Simulation summary

Calculations on FeMnMoO$_{6}$ in I2$_{1}$2$_{1}$2$_{1}$ with DFT-PBE yield a computed lowest direct bandgap of 0.96 eV. With hybrid DFT (HSE06), we obtain for FLaO in P4/nmm a computed lowest direct bandgap of 6.35 eV. Calculations on AlSb with HSEsol yield a computed lowest direct bandgap of 2.36 eV, a ρ$_{calc}$ of 4.29 g/cm³ and a formation energy with respect to competing phases of -262 meV per atom. In the lab, AlSb (F-43m) shows a smallest direct gap of 2.3 eV (300 K) and a density of 4.26 g/cm³ (cubic, 298 K). Calculations on AgBiSe$_{2}$ in P-3m1 with hybrid DFT (HSE06) yield a computed lowest direct bandgap of 1.37 eV. Calculations on As$_{2}$Cs$_{5}$Sb$_{2}$V$_{2}$ in C2/m with hybrid DFT (HSE06) yield a computed lowest direct bandgap of 0.51 eV. Calculations on BiLuO$_{2}$Se in Cmcm with hybrid DFT (HSE06) yield a computed lowest direct bandgap of 2.77 eV. With hybrid DFT (HSE06), we obtain for beta-O$_{2}$Se a computed lowest direct bandgap of 5.45 eV. Calculations on BiIO$_{2}$Tl in P4/mmm with hybrid DFT (HSE06) yield a computed lowest direct bandgap of 2.66 eV. Calculations on Cl$_{2}$O$_{4}$ in P2$_{1}$2$_{1}$2$_{1}$ with HSE06+D3 yield a computed lowest direct bandgap of 5.27 eV and a ρ$_{calc}$ of 2.06 g/cm³. With hybrid DFT (HSE06), we obtain for rhombohedral Al4C3 in R-3m a computed lowest direct bandgap of 2.89 eV and a ρ$_{calc}$ of 2.99 g/cm³. In experiments on it, the density is 2.99 g/cm³ (hexagonal). With r²SCAN+U+rVV10, we obtain for VCl2 in P-31c a computed lowest direct bandgap of 2.92 eV. With hybrid DFT (HSE06), we obtain for K2AuAsS4 in P2_1/m a computed lowest direct bandgap of 1.78 eV.